{"formula": "amorphous GeS2", "case": "one HCl molecule, at one cell's bottleneck, centred 2.56 Å from the nearest atom of the undisturbed glass, closest contact H to S 1.97 Å", "xc": "PBE0-D3(BJ) on r2SCAN+rVV10 geometries", "remark": "not checked against measurements; a learned potential made the glass; for the intact gas, which may also react with the glass", "permeation energy barrier ΔE_perm (top of the easiest pathway through the glass, with the free gas as zero) [eV]": 0.51, "diffusion barrier (highest point on the lowest-barrier path through the glass, relative to the lowest-energy site) [eV]": 0.96}
{"formula": "Hf0.5Zr0.5O2:(Sc,H) in the polar Pca2₁ phase, 3.12% cation-site Sc and 1.56% anion-site H", "case": "fully relaxed, single Zr16Hf15ScO63H SQS", "xc": "r²SCAN", "remark": "not checked against measurements", "a [Å]": 5.261, "unit-cell dimension along the b axis [Å]": 5.049, "cell length c [Å]": 5.080}
{"formula": "transition state of the gas-phase protolysis Rh(CH2CHCHCH2)Cp + CH3SH → Rh(CH2CHCHCH2)(CH3S) + CpH", "case": "reaction path with spin multiplicity 1", "xc": "ωB97X-D3(BJ)", "imag. freq. (abs. value) [cm^-1]": 937, "net charge of the first reactant fragment from Hirshfeld population analysis [e]": 0.06}
{"formula": "AlIr", "sg": "Pm-3m, No. 221", "case": "diffusion of interstitial Br, p(Br2) = 1 bar, dilute-solution approximation, compound formation neglected", "xc": "RPBE + harmonic transition-state theory on rescaled r2SCAN geometries and vibrations", "remark": "not checked against measurements; the real crystal is probably full of vacancies, unlike this ideal one; the small cell strains the interstitial, raising its energy; the small cell strains the saddle, raising its energy", "common logarithm of the permeability coefficient in atoms per metre per second at 100 °C": -133.5, "common logarithm of the permeability coefficient in atoms per metre per second at 400 °C": -66.3, "common logarithm of the permeability coefficient in atoms per metre per second at 800 °C": -35.1}